First-principles data

| Formula | Space group | Case | Functional | Remark | Result |
|---|---|---|---|---|---|
| otherwise uncovered (101̄0) surface of GaN | - | reaction SiH4(g) + NH2* → NH(SiH3)* + H2(g) (exchange with a surface group; the molecule's Si atom gives one of its own H atoms to the leaving group, and takes the surface's) at a surface Ga atom, N-H at a neighbouring site, 1.32 nm² periodic surface cell | ωB97M-V//r²SCAN+rVV10 | not checked against measurements; a higher saddle may lie on the way; other bonds change too; the reference surface relaxed to a lower form; the saddle covers only a later part of the step; the saddle covers only part of the step; the surface rearranged as it relaxed | reverse barrier (from the adsorbed products) 2.28 eV |
| adsorbate-free α-Al₂O₃(11̄02) | - | ordered monolayer of the amine C18H39N (R-NH2 → RNH2*, R = octadecyl) | rev-vdW-DF2 | this kind of calculation missed its lab check | packing density with the lowest energy per molecule (out of 2.74 and 4.11) 4.11 molecules/nm² |
| α-quartz SiO2(10-10) with 7.6 vicinal silanols per nm², after adsorbing 1.5 HCl per nm² | - | removal of one surface atom as H2O(g), 1.31 nm^2 surface supercell | HSE06//r²SCAN+rVV10 | not checked against measurements; an upper bound | removal energy (at the easiest site found, with any ligands taken from the surface) 0.88 eV |
| SiBrI₂_ad → SiI₂_ad + Br_ad on TiSi₂(021) (C49 phase, Si termination, axes b > c > a) | - | - | harmonic transition-state theory on optB88-vdW//rev-vdW-DF2 | the same calculation in rev-vdW-DF2 missed its lab check on barriers; an adsorbate has partly split; the surface itself rearranges | log10 of the backward rate constant in s⁻¹ (300 °C, per site at unit coverages) 5.1 |
| amorphous Si₂N₂O slab with 1.7 NH₂, 3.4 OH and 3.4 NH per square nanometre, after adsorbing 3.4 HF per square nanometre | - | 1.18 nm^2 surface supercell | r²SCAN+rVV10 | a rebuilt layer, which a real surface needn't reach; one patch of a glass that a learned potential made; the starting surface has a lower form | mean Bader charge (added F bonded to 1 Si) -0.88 e; mean F-Si bond length (added F bonded to 1 Si) 1.597 Å |
| bare hexagonal La2O3(0001) | - | ordered monolayer of the carboxylic acid C19H38O2 (R-COOH → RCOO* + H*, R = octadecyl, H* on a surface anion) | BEEF-vdW on rev-vdW-DF2 geometries | not checked against measurements; a small difference, which magnifies errors; at one density or more, includes a rearrangement of the surface | reaction energy per added molecule (on going from 2.99 to 3.74 per nm², negative if favourable) -2.5 eV; reaction energy per added molecule (on going from 3.74 to 4.99 per nm², negative if favourable) 2.2 eV |
| tetragonal SrTiO₃(001), SrO-ended, hydroxylated and restructured, bearing OH bridged between two Sr as well as lattice OH, with 6.6 HF nm⁻² adsorbed | - | 1.21 nm^2 surface supercell | r²SCAN+rVV10 | a rebuilt layer, which a real surface needn't reach | mean Bader charge (added H bonded to 1 O) 0.63 e; mean H-O bond length (added H bonded to 1 O) 0.980 Å |
| isolated Au atom on a single MoSe₂ layer | - | prior to any reaction with the substrate | HSE06+D3(BJ)//r²SCAN+rVV10 | the same calculation in r2SCAN+rVV10 missed its lab check | binding energy against the free atom (positive if bound) 1.02 eV |
| (110)-cut slab of alpha-PbO₂-type TiO₂ (Pbcn) with 4 cationic layers and vacuum on both sides | - | 3 adsorbed H₂O per face per 35 Å² surface unit cell, indices based on a 4.5 × 5.5 × 4.9 Å unit cell | r²SCAN+rVV10 | not checked against measurements; some molecules are loosely bound and turn easily; sensitive to the arrangement of H; the k-mesh can miss a band edge | electron affinity (from the bulk band edge, face with the higher vacuum level) 4.19 eV; electron affinity (from the bulk band edge, face with the lower vacuum level) 3.78 eV |
| otherwise uncovered (101̄0) surface of AlN | - | reaction Al(CH3)3(g) + NH2* → NH(Al(CH3)2)* + CH4(g) (exchange with a surface group; the two bonds swap partners) at a surface Al atom, N-H at a neighbouring site, 1.23 nm² periodic surface cell | HSE06-D3(BJ)//r²SCAN+rVV10 | not checked against measurements | adsorption energy before reaction (negative if bound) -2.55 eV; reaction energy (from the separated reactants to the separated products) -2.71 eV; reaction energy (from the separated reactants to the adsorbed products, before desorption) -3.07 eV; desorption energy of the gaseous product 0.36 eV |
| Ia-3 In₂O₃ with 4.8×10²⁰ Y atoms/cm³ occupying 1.56% of the In positions | - | dopants: neutral and periodic, site neighbors: 6 O, lattice: undoped r2SCAN, site symmetry: 2, SOC: off | r2SCAN | not checked against measurements; another form is close in energy, and other methods may prefer it | dopant scattering potential for electrons (rms matrix element times cell volume, between states 0.54 Å⁻¹ apart and 0.99 eV from the band edge) 56 eV Å³ |
| the reaction NiCp(NO)* → Ni(cyclo[CCHCHCHCH])(NO)* + H* on Al/Ni-terminated NiAl(110) precovered with 10.7 H per nm² | - | 0.94 nm² cell | RPBE//rev-vdW-DF2 | the barrier may be too high, as the path starts above the reactants' lowest state; the layer rearranges into a higher form than its reference, and a lower one may exist | energy of the transition state relative to the gas-phase reactant 2.10 eV; energy of the transition state less that on the clean surface, both relative to the gas 0.80 eV |
| Ge₄Se₃S | P1̄, No. 2 | Br substituting for Se, ordered alloy, site 2i (3 × Ge, avg. 2.56 Å), optimal growth for this defect, Δμ(Br) = -1.08 eV, Δμ(Se) = -0.48 eV vs. pure elements | r²SCAN+rVV10 with HSE06 band edges | not checked against measurements | formation energy with Fermi level at valence band top (charge +1) 0.25 eV; formation energy with Fermi level at valence band top (charge -1) 2.91 eV; formation energy with Fermi level in mid gap 0.98 eV |
| amorphous In2O3 | - | In atom (neighbours O at 1.99, 2.08, 2.11, 2.23 and 2.36 Å; nearest metal In at 3.24 Å; 2.27 Å from the defect) at an O vacancy (charge +2; the missing O was bonded to 3 In; nearest metals In at 2.3 Å, In at 2.3 Å, In at 2.6 Å, In at 3.0 Å and In at 3.5 Å) | LAK on r²SCAN geometries | such values missed their lab check, which had only other elements; a learned potential made the glass; includes a lasting rearrangement of the glass | quadrupole coupling C_Q of ¹¹⁵In -379 MHz; field-gradient asymmetry η 0.57 |
| diamond-cubic germanium | - | complex of substitutional S and substitutional Ga, at the measured lattice, charge 0, spin 1/2, about C3v symmetry, nucleus: Ge with 4 Ge at 2.45 Å, 6.11 Å from the atom with the most spin, mean of 6 alike | PBEsol on HSE06 geometries | the cell is far too small for this state; sensitive to the k-mesh | net spin on the atom (in its Voronoi cell) 0.012 electrons |
| a-In-Ga-O (cation ratio In:Ga = 2:1) | - | Ga atom (neighbours O at 1.83, 1.86 and 1.91 Å; H at 1.53 Å; nearest metal In at 3.01 Å; 1.53 Å from the defect) at an O vacancy holding two H (charge 0; as two H on metals; the missing O was bonded to 2 In and 2 Ga; nearest metals In at 1.9 Å, Ga at 2.1 Å, In at 2.1 Å, Ga at 2.9 Å and Ga at 3.4 Å) | r2SCAN | not checked against measurements; a learned potential made the glass; includes a lasting rearrangement of the glass; with the core hole its sign may differ | initial-state Ga 1s binding-energy shift (relative to its element's mean in the defect-free film) -0.22 eV; initial-state Ga 1s binding-energy shift (relative to the same atom without the defect) -0.18 eV |
| chlorine-passivated Si₀.₅Ge₀.₅(100)-2×1 surface with a single Cl bonded to every dimer atom | - | etch step (*Si)2SiCl2 + Cl2(g) → (*Si)SiCl3 + *SiCl (Cl2 breaking the Si-Si back bond; once the site has reacted with 1 Cl2), initial coordination shell of Si: two Cl at 2.04 and 2.06 Å, two Si at 2.33 and 2.33 Å, rupture of the 2.33 Å bond, supercell area 1.22 nm² | HSE06-D3(BJ)//r²SCAN+rVV10 | not checked against measurements; includes the strain of a crowded layer; one random arrangement of the alloy | adsorption energy before reaction (negative if bound) -0.21 eV; reaction energy (from the separated reactants to the product) -2.60 eV |
| a single Al adatom at a close-packed step of W(110) | - | - | transition-state theory on r²SCAN+rVV10 | this method missed its lab check on barriers; the slab's magnetism may be an artefact | rate per path of descending the step by a hop (25 °C) 0.00021 s⁻¹; rate per path of descending the step by a hop (100 °C) 0.43 s⁻¹; rate per path of descending the step by a hop (250 °C) 2600 s⁻¹; rate per path of descending the step by a hop (400 °C) 320000 s⁻¹ |
| adsorbate-free β-Si₃N₄(0001) | - | C atom (bonded to N and 3 C; C-N 1.51 Å, C-C 1.52 to 1.53 Å) of intact adsorbed SiH2(NHtBu)2, at a coverage of 0.67/nm² | HSE06 ΔSCF on r²SCAN+rVV10 geometries | its lab check passed, but had no case like this; the surface is metastable, as it has a lower form; partly dissociated, with a bond stretched by over 18%; at best metastable, as a reacted form is lower | core-level C 1s binding energy (from the vacuum level of the adsorbate-free surface, calibrated to one measured line) 291.69 eV |
| 4H-silicon carbide | - | complex of Mg substituting for Si and Cl substituting for C, 4H polytype, +1 charge state, at the C site with 4 Si neighbors at 1.89 Å and the Si site with 4 C neighbors at 1.89–1.90 Å | r2SCAN | such values missed their lab check | initial-state Si 2p binding-energy shift from the perfect crystal (one atom 3.8 Å from the defect's centre) -0.03 eV; initial-state C 1s binding-energy shift from the perfect crystal (one atom 4.0 Å from the defect's centre) 0.72 eV; initial-state C 1s binding-energy shift from the perfect crystal (mean over 2 atoms 4.1 Å from the defect's centre) 0.74 eV |
| the aqueous oxidation of the Ge-Si bond of GeH3-SiH3 (a cluster model of SiGe) by peracetic acid with HF | - | 3 further explicit waters, etchant at 1 mol/L, its parts already together, one-step oxidation | LC-ωPBE-D3(BJ)/SMD//B3LYP-D4 | this method missed its lab check; the change with temperature is unreliable; ωB97M-V's barriers for Ge and SiGe are far above those from measured etch rates | log10 of the Eyring rate per bond in s⁻¹ (80 °C, 1 mol/L of preassociated etchant) -9.0 |
| Si(100)-(2×1) with a monolayer of hydrogen (one H on every dimerized Si) | - | reaction Si-H* + SiMe3(NHSiMe3) → Si-NHSiMe3* + SiHMe3 (ligand's swap with surface hydrogen), slab area 1.18 nm² per cell | r²SCAN+rVV10 | its k-points omit Γ, so the gap may be too wide | lowest unoccupied level of the slab (after the step, with any gaseous product gone, relative to vacuum) -3.20 eV |
| clausthalite (lead(II) selenide) | - | Si substituting for Pb | DD-RSH-CAM | this method missed its lab check | highest stable charge 2 e; lowest stable charge 0.00 e |
| cristobalite-like GeSe2 | I-42d | interstitial P | DD-RSH-CAM | the guest may have taken a host atom's site | distance from the P atom to its nearest neighbour, Se (charge +1) 2.23 Å |
| (001)-oriented monoclinic HfO₂ after surface hydroxylation (7.6 × 10¹⁴ OH/cm² in bridging sites) | - | F atom (bonded to Hf of the surface; F-surface Hf 1.99 Å) of reacted NF3 (split into NO (with O from the slab, on O) and 3 × F (on Hf)), at a coverage of 0.95/nm² | HSE06 ΔSCF on r²SCAN+rVV10 geometries | its lab check passed, but had no case like this; other products may be lower | core-level F 1s binding energy (from the vacuum level of the adsorbate-free surface, calibrated to one measured line) 689.04 eV |
| reaction Ir(EtCp)(chd)* → Ir(cyclo[CH2CHCHCHCHCH])(EtCp)* + H* on Ir(211) precovered with 7.7 NH per nm² | - | 1.82 nm² cell, chd: 1,3-cyclohexadiene | harmonic transition-state theory on r²SCAN+rVV10//rev-vdW-DF2 | the same calculation in rev-vdW-DF2 missed its lab check on clean surfaces' barriers; may be too fast, as any rise to the separated fragments isn't counted | log10 of the reaction probability per collision from the gas (300 °C, if the layer doesn't block it) 0.0 |
| N replacing O near the interface of an amorphous Al₂O₃ layer on amorphous In₃GaZn₂O₈ | - | 2.4 Å into the amorphous In3GaZn2O8 from interface 1, at a site bonded to 2 Ga + 1 Zn, Fermi level at the VBM of amorphous In3GaZn2O8, against N2 molecules and O2 molecules | HISS | one site in one model; includes a wider rearrangement of the stack; not checked against measurements | formation energy (charge +4) -4.32 eV; formation energy (charge +2) 0.24 eV |
| pristine (010) facet of Pnma NiSi (smallest lattice constant b) | - | C atom (bonded to H, O and 2 C) of intact adsorbed AlMe2(OiPr), at a coverage of 0.44/nm² | r²SCAN on r²SCAN+rVV10 geometries | the thin slab distorts; the surface is metastable, as it has a lower form; at best metastable, as a reacted form is lower | Bader charge of C (ground state) 0.43 e; Bader charge of C (with the core hole, counting its charge) -0.61 e; adsorbate's gain of Bader electrons with the core hole (which overstates the charge transfer) 0.39 |
| cubic BN (F-43m) with S on 6.25% of the N sites (5.3×10²¹ cm⁻³) | - | periodic array of neutral dopants, at the undoped r2SCAN lattice, no spin-orbit coupling | HSE06 on r²SCAN geometries | not checked against measurements | shift of the valence band edge on doping (aligned at the host's cores) 0.059 eV; spectral weight kept by the valence band edge 95 %; share of the valence band edge on S 8.8 %; shift of the conduction band edge on doping (aligned at the host's cores) -0.546 eV; spectral weight kept by the conduction band edge 98 %; share of the conduction band edge on S 12 % |
| neodymium-doped AlN, rocksalt phase, doping level 4.17% of cation sites | - | 0 GPa, Al₄₆Nd₂N₄₈ quasirandom supercell, single configuration | r²SCAN+rVV10 | - | mean Bader charge of Al 2.54 e; mean Bader charge of Nd 1.85 e; mean Bader charge of N -2.51 e |
| WSi2 | I4/mmm | P trapped at a vacancy of W | r²SCAN+rVV10 on rescaled r²SCAN geometries | not checked against measurements | log10 of the vacancies per host atom needed to trap half of the P (100 °C) -62.1; log10 of the vacancies per host atom needed to trap half of the P (400 °C) -34.8; log10 of the vacancies per host atom needed to trap half of the P (800 °C) -22.2 |
| amorphous In-Zn oxide (In:Zn = 1:2) | - | O atom (bonded to 2 In and 2 Zn at 1.97 to 2.28 Å), defect-free, quenched sample 3 | r2SCAN | such values missed their lab check; a learned potential made the glass | quadrupole coupling C_Q of ¹⁷O 2.67 MHz; field-gradient asymmetry η 0.60 |